DFT results

formula	symmetry	case	method	remark	result
orthorhombic disilicon dinitride oxide (Si₂N₂O)	Cmc2₁	H–Al defect pair (Hᵢ–Al_Si), charge -1, spin 1/2, about C1 symmetry, nucleus: O with 2 Si at 1.61 to 1.63 Å, 2.46 Å from the atom with the most spin	DD-PBE0 on HSE06 geometries	this charge is never the stable one	isotropic ¹⁷O hyperfine coupling a -15.6 MHz; axial ¹⁷O hyperfine coupling b (A∥ = a + 2b) -3.51 MHz; quadrupole coupling eQVzz/h of ¹⁷O -5.42 MHz; net spin on the atom (in its Voronoi cell) 0.019 electrons
alpha-quartz silica	-	Cr on the Si site, charge 0, spin 1, about C2 symmetry, nucleus: O with 2 Si at 1.61 to 1.62 Å, 3.53 Å from the atom with the most spin, mean of 2 alike	HSE06 hybrid DFT	-	isotropic ¹⁷O hyperfine coupling a -0.53 MHz; axial ¹⁷O hyperfine coupling b (A∥ = a + 2b) -0.28 MHz; quadrupole coupling eQVzz/h of ¹⁷O -5.43 MHz; field-gradient asymmetry η 0.19; net spin on the atom (in its Voronoi cell) 0.001 electrons; net p spin on the atom (in its PAW sphere) 0.001 electrons
monoclinic ordered Hf₀.₅Zr₀.₅O₂	Pc	Ti on the Hf site, polar orthorhombic phase, Hf and Zr in alternate (001) planes, charge +1, spin 1/2, about C1 symmetry, nucleus: O with 2 Hf at 2.06 to 2.12 Å and 1 Zr at 2.18 Å, 2.72 Å from the atom with the most spin	HSE06 hybrid DFT	a lower, rearranged state exists	isotropic ¹⁷O hyperfine coupling a -6.15 MHz; axial ¹⁷O hyperfine coupling b (A∥ = a + 2b) -6.42 MHz; quadrupole coupling eQVzz/h of ¹⁷O 0.99 MHz; field-gradient asymmetry η 0.60; net spin on the atom (in its Voronoi cell) 0.036 electrons; net s spin on the atom (in its PAW sphere) 0.001 electrons
baddeleyite-type hafnia	-	Fe on the Hf site, charge -2, spin 2, about C1 symmetry, nucleus: O with 3 Hf at 2.09 to 2.15 Å, 2.45 Å from the atom with the most spin	DD-PBE0 on HSE06 geometries	-	isotropic ¹⁷O hyperfine coupling a -5.02 MHz; axial ¹⁷O hyperfine coupling b (A∥ = a + 2b) -1.38 MHz; quadrupole coupling eQVzz/h of ¹⁷O 1.48 MHz; net spin on the atom (in its Voronoi cell) 0.024 electrons
monoclinic IGZO (InGaZnO₄)	P2/m	Zn–Zn defect pair (Zn_Ga–Zn_Ga), Ga and Zn ordered in rows, charge 0, spin 1, about C2h symmetry, nucleus: O with 1 Ga at 1.88 Å and 3 Zn at 1.95 to 2.20 Å, 2.8 Å from the atom with the most spin, mean of 4 alike	HSE06 hybrid DFT	-	isotropic ¹⁷O hyperfine coupling a -1.95 MHz; axial ¹⁷O hyperfine coupling b (A∥ = a + 2b) -3.00 MHz; quadrupole coupling eQVzz/h of ¹⁷O 3.81 MHz; field-gradient asymmetry η 0.69; net spin on the atom (in its Voronoi cell) 0.030 electrons; net s spin on the atom (in its PAW sphere) 0.001 electrons
α-Al2O3	R-3c	C on Al's site next to a vacancy of Al, charge +1, spin 3/2, about C1 symmetry, nucleus: O with 4 Al at 1.86 to 2.04 Å, 6.26 Å from the atom with the most spin	DD-PBE0 on HSE06 geometries	a state with opposed spins is lower; the ground state is unsure	isotropic ¹⁷O hyperfine coupling a -10.2 MHz; axial ¹⁷O hyperfine coupling b (A∥ = a + 2b) -7.32 MHz; quadrupole coupling eQVzz/h of ¹⁷O 3.14 MHz; net spin on the atom (in its Voronoi cell) 0.123 electrons
zircon-type hafnium silicate	-	H–vacancy defect pair (Hᵢ–V_O), charge -2, spin 1/2, about C1 symmetry, nucleus: O with 1 Si at 1.72 Å and 2 Hf at 2.09 to 2.21 Å, 3.79 Å from the atom with the most spin	PBEsol on HSE06 geometries	-	isotropic ¹⁷O hyperfine coupling a -24.9 MHz; axial ¹⁷O hyperfine coupling b (A∥ = a + 2b) -2.47 MHz; net spin on the atom (in its Voronoi cell) 0.021 electrons
bixbyite indium(III) oxide	Ia3̄	Si–N defect pair (Si_In–N_O), charge +1, spin 1/2, on the In site with 6 O at a mean 2.19 Å, about C1 symmetry, nucleus: O with 4 In at 2.16 to 2.18 Å, 2.77 Å from the atom with the most spin	r2SCAN on HSE06 geometries	this charge is never the stable one; in a test radical the isotropic part was over 25% off the all-electron value	isotropic ¹⁷O hyperfine coupling a -9.85 MHz; axial ¹⁷O hyperfine coupling b (A∥ = a + 2b) -5.36 MHz
m-zirconium dioxide	-	Al on the Zr site, charge +1, spin 1, about C1 symmetry, nucleus: O with 1 Al at 2.00 Å and 3 Zr at 2.13 to 2.36 Å, 2.89 Å from the atom with the most spin	DD-PBE0 on HSE06 geometries	a lower, rearranged state exists	isotropic ¹⁷O hyperfine coupling a -2.92 MHz; axial ¹⁷O hyperfine coupling b (A∥ = a + 2b) -3.21 MHz; quadrupole coupling eQVzz/h of ¹⁷O -1.33 MHz; net spin on the atom (in its Voronoi cell) 0.046 electrons
wurtzite ZnO	P63mc	As on O's site, charge 0, spin 1/2, about Cs symmetry, nucleus: O with 4 Zn at 1.97 to 1.98 Å, 3.21 Å from the atom with the most spin	r2SCAN on HSE06 geometries	in a test radical the isotropic part was over 25% off the all-electron value	isotropic ¹⁷O hyperfine coupling a -29.4 MHz; axial ¹⁷O hyperfine coupling b (A∥ = a + 2b) -10.4 MHz
beta-Si3N4	P63/m	interstitial H next to interstitial O, charge 0, spin 1/2, about C1 symmetry, nucleus: O with 1 H at 0.97 Å, part of the defect and with the most spin	DD-PBE0 on HSE06 geometries	this charge is never the stable one	isotropic ¹⁷O hyperfine coupling a -56.5 MHz; axial ¹⁷O hyperfine coupling b (A∥ = a + 2b) -105 MHz; quadrupole coupling eQVzz/h of ¹⁷O 10.8 MHz; net spin on the atom (in its Voronoi cell) 0.597 electrons
monoclinic gallium(III) oxide	-	N on the O site, charge +2, spin 1/2, on the O site with 3 Ga at a mean 1.91 Å, about C1 symmetry, nucleus: O with 3 Ga at 1.82 to 1.94 Å, 2.84 Å from the atom with the most spin	r2SCAN on HSE06 geometries	in a test radical the isotropic part was over 25% off the all-electron value	isotropic ¹⁷O hyperfine coupling a -6.83 MHz; axial ¹⁷O hyperfine coupling b (A∥ = a + 2b) -3.86 MHz
magnesium oxide (MgO)	-	P on the O site, charge +2, spin 1/2, about C2 symmetry, nucleus: O with 6 Mg at 1.94 to 2.14 Å, 3.15 Å from the atom with the most spin, mean of 2 alike	HSE06 hybrid DFT	this charge is never the stable one	isotropic ¹⁷O hyperfine coupling a 1.58 MHz; axial ¹⁷O hyperfine coupling b (A∥ = a + 2b) 0.07 MHz; quadrupole coupling eQVzz/h of ¹⁷O 1.14 MHz; field-gradient asymmetry η 0.48; net spin on the atom (in its Voronoi cell) -0.002 electrons; net p spin on the atom (in its PAW sphere) -0.001 electrons
rutile germania	-	O vacancy, charge +1, spin 1/2, about C2v symmetry, nucleus: O with 3 Ge at 1.88 to 1.90 Å, 1.9 Å from the atom with the most spin, mean of 4 alike	PBEsol on HSE06 geometries	this charge is never the stable one	isotropic ¹⁷O hyperfine coupling a -42.3 MHz; axial ¹⁷O hyperfine coupling b (A∥ = a + 2b) -4.75 MHz; quadrupole coupling eQVzz/h of ¹⁷O 7.81 MHz; net spin on the atom (in its Voronoi cell) 0.037 electrons